Computed values

We ran DFT-r2SCAN on a Zn atom (bonded to 4 O; 3.27 Å from the defect) at interstitial H (charge -1; as H on metal; nearest metals Zn at 1.6 Å, In at 2.0 Å, Zn at 3.2 Å, Zn at 3.3 Å and In at 3.7 Å) in low-density amorphous InGaZnO4 (5.53 g/cm³) (remark: not checked against measurements; a learned potential made the glass; usually not the lowest form at this charge; without the cell's charged background, about 0.2 eV higher per unit of positive charge; with the core hole its sign may differ) and found that its initial-state ΔBE(Zn 1s) vs. the Zn mean in the defect-free film is -0.42 eV and its initial-state contribution to the Zn 1s binding energy shift, referenced to the same atom with no defect present is -0.10 eV. We ran DD-PBE0 on HSE06 geometries on copper at the silicon position in alpha-quartz silica (P3_221) (charge state +1, total spin 2, approximate point group C2) (remark: a lower, rearranged state exists) and found that its combined contribution of all copper atoms to the net spin magnetisation is 0.98 electrons, its combined contribution of all oxygen atoms to the net spin magnetisation is 3.04 electrons and its combined contribution of all silicon atoms to the net spin magnetisation is -0.02 electrons. We ran r2SCAN+rVV10 on the reaction MoCl5 → MoCl4* + Cl* at a full inhibitor layer of butylphosphonic acid (bound by BuPO3H2 → PC4H10O3* + ½ H2; 5.7 per nm²), less one molecule per cell, on pristine Ru(0001) (slab cell with a surface area of 1.57 nm²) (remark: not checked against measurements; from a constrained structure, not a true saddle; includes a rearrangement of the surface; other bonds change too; the inhibitors move aside, over an unknown barrier; the reference layer relaxed to a lower form; the top may be a constrained point on the way into the layer) and found that its transition-state energy relative to the separated reactants is -0.17 eV and its change in transition-state energy on inhibition, inhibited minus uninhibited, most favourable site on each surface is 5.65 eV.